Simulation summary

When CuAlSiTe4 (space group I-4) is calculated with r²SCAN+rVV10, the magnetization M is 0.00 Bohr magnetons per atom. We ran r2SCAN meta-GGA on GaN: the GaN(10−10) surface with 1 Ga and 4 H added, structure 07ff36 and found that its ΔE vs. initial structure is -0.89 eV.